Computed values

With r²SCAN, we obtain for hexagonal Sc3Ir2PdAl3 (space group P-62m) a net moment of 0.00 μB per atom.
With PBE, we obtain for hexagonal SrAg5 (space group P6/mmm) a net moment of 0.00 μB per atom.
With HSEsol, we obtain for SrAuF (space group P4/nmm) a net moment of 0.00 μB per atom.
Calculations on monoclinic K2CoCl4 (space group P21/m) with r2SCAN+U (remark: the magnetic order is undecided) yield a net moment of 0.00 μB per atom.
Calculations on ScAl(BO3)2 (space group P312) with r²SCAN yield a net moment of 0.00 μB per atom.
With PBE+U, we obtain for rhombohedral MnTcO3 (space group R3c) a net moment of 0.00 μB per atom.
With r²SCAN, we obtain for orthorhombic ScWN3 (space group Pnma) a net moment of 0.00 μB per atom.
Calculations on orthorhombic TcF4 (space group Cmce) with r²SCAN yield a net moment of 0.00 μB per atom.
With HSE06, we obtain for α-GaAsO4 (space group P3121) a net moment of 0.00 μB per atom.
With r²SCAN, we obtain for Li2CoH7 (space group P42nm) a net moment of 0.00 μB per atom.
Calculations on tetragonal Ba2PdO2Br2 (space group I4/mmm) with PBE yield a net moment of 0.00 μB per atom.
With r²SCAN, we obtain for BaFe2N2 (space group I4/mmm) a net moment of 0.00 μB per atom.